Computed values

## Th2NiAs2Po4 in Amm2
r²SCAN+rVV10 results
net magnetic moment μ: 0.00 μB/atom

## Ga2SnSiS6 in P1
DFT-PBEsol results
net magnetic moment μ: 0.00 μB/atom